Calculated properties

When Sn2Pb3Se2Te3 [R3m] (-1.6% uniaxial strain along [1-100]) is calculated with HSE06 hybrid DFT, the theoretical electronic band gap is 0.37 eV.
We ran HSE06 hybrid DFT on Au2CrO2 [P-3m1] (+0.5% biaxial strain in the (0001) plane) and found that its theoretical electronic band gap is 0.00 eV.
When CsBeAs [P63/mmc] is calculated with HSE06 hybrid DFT, the theoretical electronic band gap is 1.04 eV.
When α-YSF is calculated with r2SCAN meta-GGA, the theoretical electronic band gap is 1.77 eV.
We ran DD-r2SCANH on ordered K0.5Na0.5F [R-3m] and found that its theoretical electronic band gap is 10.13 eV.
When GaPbO3 [P-31m] (on the lattice of AlPbO3) is calculated with evGW0@r2SCAN, the theoretical electronic band gap is 0.97 eV.
When Ta4Nb4MnFe [Cmmm] is calculated with HISS, the theoretical electronic band gap is 0.00 eV.
We ran r2SCAN meta-GGA on NaYSSe [R3m] and found that its theoretical electronic band gap is 2.39 eV.
When Y2AsBi [P4/nmm] is calculated with HSE06 hybrid DFT, the theoretical electronic band gap is 0.00 eV.
When C2Br4S2 [P2_1/c] (on the lattice of C2Cl4S2) is calculated with GW (G0W0 from PBEsol), the theoretical electronic band gap is 3.81 eV.
We ran DFT-LDA on Sn2O3 [R-3] (+2.4% biaxial strain in the (0001) plane) and found that its theoretical electronic band gap is 2.30 eV.
When CaS3 [Aea2] is calculated with r2SCAN+D3(BJ), the theoretical electronic band gap is 1.16 eV.
When CsRbSn2O3 [R-3m] (at 3 GPa) is calculated with r2SCAN-L, the theoretical electronic band gap is 1.03 eV.
When YRh2Sn [I4/mmm] is calculated with HSE06 hybrid DFT, the theoretical electronic band gap is 0.00 eV.
When CdIn2GeSbAs3 [Cm] (-1.5% uniaxial strain along [010]) is calculated with PBEsol+D3(BJ), the theoretical electronic band gap is 0.00 eV.
We ran r2SCAN meta-GGA on TiMo2Sn [Ama2] and found that its theoretical electronic band gap is 0.00 eV.